Computed values

- Zr-Ag-Al compound Zr₆AgAl (I4/mmm): DFT (r2SCAN) energy width ΔE of the hyperbolic window 0.00 eV, average interband dielectric loss factor ε″ over the 800–2500 nm band 39
- Gd3Zn11 (Immm): DFT (r2SCAN) energy width ΔE of the hyperbolic window 0.00 eV, average interband dielectric loss factor ε″ over the 800–2500 nm band 45
- titanium zinc indium oxide Ti₄ZnInO₂ (P-6m2): DFT (r2SCAN) energy width ΔE of the hyperbolic window 0.00 eV, average interband dielectric loss factor ε″ over the 800–2500 nm band 42
- Sr-Mg-Ga compound SrMg₃Ga (P2₁/m): DFT (r2SCAN) energy width ΔE of the hyperbolic window 0.00 eV, average interband dielectric loss factor ε″ over the 800–2500 nm band 37
- Mg-Au compound Mg₇Au₂ (P-3m1): DFT (r2SCAN) energy width ΔE of the hyperbolic window 0.00 eV, average interband dielectric loss factor ε″ over the 800–2500 nm band 55
- Y-Mg-Ni compound YMg₅Ni (Cmcm): DFT (r2SCAN) energy width ΔE of the hyperbolic window 0.00 eV, average interband dielectric loss factor ε″ over the 800–2500 nm band 58
- Ni2CoGe (I4/mmm): DFT (r2SCAN) energy width ΔE of the hyperbolic window 0.00 eV, average interband dielectric loss factor ε″ over the 800–2500 nm band 54
- Zr-Ni-Ir compound Zr₂NiIr (P2₁/m): DFT (r2SCAN) energy width ΔE of the hyperbolic window 0.00 eV, average interband dielectric loss factor ε″ over the 800–2500 nm band 41
- Mg5HfPd6 (Immm): DFT (r2SCAN) energy width ΔE of the hyperbolic window 0.00 eV, average interband dielectric loss factor ε″ over the 800–2500 nm band 42
- SrCaSn6 (P-6m2): DFT (r2SCAN) energy width ΔE of the hyperbolic window 0.00 eV, average interband dielectric loss factor ε″ over the 800–2500 nm band 44
- La4 P1 Sb1 Se2 (P2/m): r²SCAN+rVV10 energy width ΔE of the hyperbolic window 0.00 eV, average interband dielectric loss factor ε″ over the 800–2500 nm band 3.2
- La-Pd-In compound La₃PdIn₁₁ (P4/mmm): DFT (r2SCAN) energy width ΔE of the hyperbolic window 0.00 eV, average interband dielectric loss factor ε″ over the 800–2500 nm band 47
- rhenium chloride ReCl₆ (R-3): r²SCAN+rVV10 energy width ΔE of the hyperbolic window 0.00 eV, average interband dielectric loss factor ε″ over the 800–2500 nm band 2.4
- Hf-Co compound HfCo₅ (P6/mmm): DFT (r2SCAN) energy width ΔE of the hyperbolic window 0.00 eV, average interband dielectric loss factor ε″ over the 800–2500 nm band 53
- Sr-Hg-Tl compound Sr₄HgTl₃ (I4/mmm): DFT (r2SCAN) energy width ΔE of the hyperbolic window 0.00 eV, average interband dielectric loss factor ε″ over the 800–2500 nm band 28
- Zr-Ta-Ir compound Zr₂Ta₃Ir (P6₃/mmc): DFT (r2SCAN) energy width ΔE of the hyperbolic window 0.00 eV, average interband dielectric loss factor ε″ over the 800–2500 nm band 43
- Mg-Ni-Rh-Sn compound Mg₃NiRh₂Sn₃ (P-62m): DFT (r2SCAN) energy width ΔE of the hyperbolic window 0.00 eV, average interband dielectric loss factor ε″ over the 800–2500 nm band 47
- barium platinum gallium germanide BaPt₂GaGe (P4/nmm): DFT (r2SCAN) energy width ΔE of the hyperbolic window 0.00 eV, average interband dielectric loss factor ε″ over the 800–2500 nm band 33
- K-Ga compound KGa (Pnma): DFT (r2SCAN) energy width ΔE of the hyperbolic window 0.82 eV, average interband dielectric loss factor ε″ over the 800–2500 nm band 4.2
- magnesium silver germanide Mg₃Ag₄Ge (I4/mmm): DFT (r2SCAN) energy width ΔE of the hyperbolic window 0.00 eV, average interband dielectric loss factor ε″ over the 800–2500 nm band 37
- Ba-Cu-Ag compound BaCuAg (I-4m2): DFT (r2SCAN) energy width ΔE of the hyperbolic window 0.00 eV, average interband dielectric loss factor ε″ over the 800–2500 nm band 27
- Ba3YB24 (P4/mmm): DFT (r2SCAN) energy width ΔE of the hyperbolic window 0.33 eV, average interband dielectric loss factor ε″ over the 800–2500 nm band 4.7
- RhZn (C2/m): DFT (r2SCAN) energy width ΔE of the hyperbolic window 0.00 eV, average interband dielectric loss factor ε″ over the 800–2500 nm band 39
- Sc-Mg-Ni compound ScMgNi₂ (P4/mmm): DFT (r2SCAN) energy width ΔE of the hyperbolic window 0.00 eV, average interband dielectric loss factor ε″ over the 800–2500 nm band 21